Calculated properties

silver antimonide (Ag3Sb) (#164) by GGA-PBE → electronic density of states near the Fermi level (within about 0.2 eV) 0.310 states/eV per atom
shandite Sn2Ni3S2, biaxially strained by +1.5% in the (0001) plane by GGA-PBEsol → electronic density of states near the Fermi level (within about 0.2 eV) 0.492 states/eV per atom, strain energy per atom 2.983 meV/atom, average of the two in-plane principal stresses (tension taken as positive) 1.978 GPa